First-principles data

Calculations on N on Se's site in Cu2CdSnSe2S2 (space group Fmm2) with DD-RSH-CAM yield a charge-state transition level (0/−) referenced to the VBM of 0.98 eV and a charge-state transition level (0/−) under the CBM of 0.15 eV.
With HSE, we obtain for Cuᵢ in Cu₂TiTe₃ (space group #12) a charge-state transition level (+/0) referenced to the VBM of 0.03 eV, a charge-state transition level (+/0) under the CBM of 0.37 eV, a charge-state transition level (0/−) referenced to the VBM of 0.23 eV and a charge-state transition level (0/−) under the CBM of 0.17 eV.
Calculations on V(Cd) in CdSnSbP (space group #9) with HSE (remark: further charges may be stable) yield a charge-state transition level (0/2−) referenced to the VBM of 0.28 eV and a charge-state transition level (0/2−) under the CBM of 0.31 eV.
With HSE, we obtain for Sn(Sb) in Sb₂Te₃ (antimony telluride) (space group #12) (crystallographic site 4i, (x, y, z) = (0.02, 0, 0.29)) (remark: further charges may be stable) a charge-state transition level (+/−) referenced to the VBM of 0.10 eV and a charge-state transition level (+/−) under the CBM of 0.42 eV.
Calculations on Cl(O) in Hg₂GeO₄ (space group #70) with r2SCAN+rVV10 with HSE06 band edges yield a charge-state transition level (+/0) referenced to the VBM of 2.24 eV.
Calculations on Ni on Zn's site in amorphous InGaZnO4 (mean over sites) with r²SCAN (remark: the same calculation in HSE06 failed its lab check; a learned potential made the glass) yield a charge-state transition level (+/0) referenced to the VBM of 0.61 eV.
When Si (Fd-3m) is measured, the defect level below the conduction band is 306.7 meV, or 0.3067 eV (for Se, double donor, 0/+, isolated, ground state 1s(A1)), the defect level below the conduction band is 306.63 meV, or 0.30663 eV (single crystal, for Se, double donor, 0/+, isolated tetrahedral, 1s(A1) ground state) and the defect level below the conduction band is 306.7 meV (for Se, donor, optical ionisation energy). Calculations on Se(Si) in diamond cubic silicon with HSE (remark: further charges may be stable) yield a charge-state transition level (2+/+) referenced to the VBM of 0.47 eV, a charge-state transition level (2+/+) under the CBM of 0.67 eV, a charge-state transition level (+/0) referenced to the VBM of 0.88 eV and a charge-state transition level (+/0) under the CBM of 0.27 eV.
With r2SCAN+rVV10 with HSE06 band edges, we obtain for V(Y) in Ba₂YGaTe₅ (space group #36) a charge-state transition level (+/2−) referenced to the VBM of 0.73 eV, a charge-state transition level (+/2−) under the CBM of 0.35 eV, a charge-state transition level (2−/3−) referenced to the VBM of 0.84 eV and a charge-state transition level (2−/3−) under the CBM of 0.24 eV.